Simulation summary

Li$_{\mathrm{Ga}}$ in GaN (gallium(III) nitride) (charge +1, spin 3/2, about Cs symmetry, nucleus: Ga with 4 N at 1.92 to 1.96 Å, 3.84 Å from the atom with the most spin, mean of 3 alike) was studied in PBEsol on HSE06 geometries (remark: a lower, rearranged state exists; the ground state is unsure; the isotropic part lacks core polarization), where its isotropic hyperfine parameter a(⁶⁹Ga) equals -14.2 MHz and its axial hyperfine coupling constant b of ⁶⁹Ga (with A∥ = a + 2b) equals 0.81 MHz.